First-principles data

Task: estimate the r2SCAN meta-GGA result for a Ga atom (with a share of the trapped electrons; neighbours O at 1.89, 1.90 and 1.99 Å; nearest metal Zn at 2.58 Å; 1.32 Å from the defect) at an O vacancy (charge 0; the missing O was bonded to 2 Ga and 1 Zn; nearest metals Ga at 1.3 Å, Zn at 1.9 Å, Ga at 2.5 Å, Ga at 3.1 Å and Zn at 3.4 Å) in InGaZnO₄ in the amorphous phase (remark: such values missed their lab check; a learned potential made the glass).
Answer: quadrupole coupling C_Q of ⁷¹Ga -14.7 MHz and field-gradient asymmetry η 0.41

Task: estimate the r2SCAN meta-GGA result for a Ga atom (bonded to 4 O; 3.79 Å from the defect) at an O vacancy holding one H (charge +1; as H on metal; the missing O was bonded to 3 Ga; nearest metals Ga at 1.8 Å, Ga at 1.9 Å, Ga at 2.4 Å, Ga at 3.3 Å and Ga at 3.6 Å) in Ga₂O₃ in the amorphous phase (remark: such values missed their lab check; a learned potential made the glass; the sign means little, as η is near 1).
Answer: quadrupole coupling C_Q of ⁷¹Ga 19.1 MHz and field-gradient asymmetry η 0.99